Within r2SCAN+rVV10, AsH3 adsorbed on hydroxylated m-HfO2(001), 7.6 bridging OH nm⁻² (molecular adsorption, coverage 0.95 nm⁻²) is found to have a shortest bond from adsorbate As to surface Hf of 3.06 Å and a largest change in As-H bond length on adsorption of -0.010 Å.